Calculated properties

NaMnBi (P4/nmm), Ge substituting for Bi, 1 in 8 by AM05+U (remark: doubtful) → total spin magnetic moment of the cell 0.061 μ_B, largest local magnetic moment (spin contribution) 4.330 μ_B
Mg2HfSnO6 (R3), neutral Hf vacancy, 40-atom cell by DFT (r2SCAN) → total spin magnetic moment of the cell 4 μ_B, largest local magnetic moment (spin contribution) 0.734 μ_B
Cu2ZnSiS4 (Pmn21), Sb substituting for Si, 1 in 4 by r²SCAN+D3(BJ)-ATM → total spin magnetic moment of the cell 1 μ_B, largest local magnetic moment (spin contribution) 0.170 μ_B
V2O3F3 (P1), W substituting for V (site 1 of 4), 1 in 12 by DFT-PBEsol → total spin magnetic moment of the cell 7 μ_B, largest local magnetic moment (spin contribution) 0.691 μ_B
CdZn3Se4 (R3m), neutral Zn-site vacancy (site 1 of 3), supercell of 32 atoms by DFT (r2SCAN) (remark: doubtful: the moment doesn't fit the electron count, so bands are partly filled on this k-mesh) → total spin magnetic moment of the cell 1.535 μ_B, largest local magnetic moment (spin contribution) 0.195 μ_B
Rb2Mn3S4 (C2/m), neutral interstitial Rb, supercell of 36 atoms by DFT-PBEsol (remark: not the ground state) → total spin magnetic moment of the cell 59 μ_B, largest local magnetic moment (spin contribution) 4.156 μ_B
Cs3SbTe3 (R3m), Ge-on-Sb substitution, 1 out of 4 by DFT (r2SCAN) → total spin magnetic moment of the cell 1 μ_B, largest local magnetic moment (spin contribution) 0.199 μ_B
Al5PAsSb3 (R3m), Ge-on-Al substitution (next to 3 P and 1 Sb), 1 out of 20 by BLYP (remark: doubtful: the moment doesn't fit the electron count, so bands are partly filled on this k-mesh) → total spin magnetic moment of the cell 0.557 μ_B, largest local magnetic moment (spin contribution) 0.082 μ_B
InAlTe3 (Cc), Cd-on-Al substitution, 1 out of 6 by DFT-PBEsol (remark: doubtful) → total spin magnetic moment of the cell 0.224 μ_B, largest local magnetic moment (spin contribution) 0.049 μ_B
Mg3V2O8 (Cmce), W-on-vanadium substitution, 1 out of 4 by DFT-PBEsol → total spin magnetic moment of the cell 1 μ_B, largest local magnetic moment (spin contribution) 0.335 μ_B
BeCu2SiS4 (I-42m), I-on-S substitution, 1 out of 20 by r²SCAN+rVV10 → total spin magnetic moment of the cell 1 μ_B, largest local magnetic moment (spin contribution) 0.250 μ_B
FeTa2O6 (C2/m), neutral Ta-site vacancy, supercell of 36 atoms by MS-PBEl → total spin magnetic moment of the cell 19 μ_B, largest local magnetic moment (spin contribution) 4.086 μ_B